Formula	Symmetry	Case	Theory	Result
Cu10AlIn	P-62m	ε_biax = +1% in the (0001) plane	r2SCAN meta-GGA	N(E) within ~0.4 eV of EF 0.273 states/eV per atom; strain energy 1.842 meV/atom; mean in-plane stress σ∥ (positive = tensile) 2.733 GPa
Cs2KVI6	Fm-3m	-	GGA-PBEsol	spin polarisation near the Fermi level 100 %; largest on-site spin moment 1.905 μ_B